RbPtO6I [P312], (11-20) surface, 7.8 Å film / HSE06 hybrid DFT / CBM depth below vacuum: 4.78 eV
KTlI2 [R-3m], (11-20) surface, 9.8 Å film / HSEsol / CBM depth below vacuum: 2.07 eV
Ba2CaS3 [Immm], (100) slab, 8.6 Å film / r2SCAN meta-GGA / CBM depth below vacuum: 1.49 eV
Lu2TlF7 [Cmmm], (100) slab, 3.4 Å film / HISS / CBM depth below vacuum: 2.83 eV
ordered Sc0.5In0.5N [Pmc21], (010) slab, 18.3 Å film / HSE06 hybrid DFT / CBM depth below vacuum: 3.51 eV
CrTe2I [C2/m], sheet, 1 layer / r2SCAN+rVV10 / CBM depth below vacuum: 4.43 eV
HgSbAs [P3m1], (11-20) slab, 9.9 Å film / r2SCAN+SOC / CBM depth below vacuum: 4.02 eV
Cs2TiClBr5 [I4mm], (100) surface, 11.2 Å film / HSE06 hybrid DFT / CBM depth below vacuum: 4.40 eV
CsRbCaCl4 [I4mm], (100) slab, 8.0 Å film / GAM / CBM depth below vacuum: 1.50 eV
GaSeF [Pnnm], sheet, 2 layers / rev-vdW-DF2 / CBM depth below vacuum: 5.06 eV
MoTe2, sheet / rev-vdW-DF2 / CBM depth below vacuum: 3.93 eV
Sr2ZnSb2 [Cmc21], (100) slab, 9.2 Å film / r2SCAN meta-GGA / CBM depth below vacuum: 2.83 eV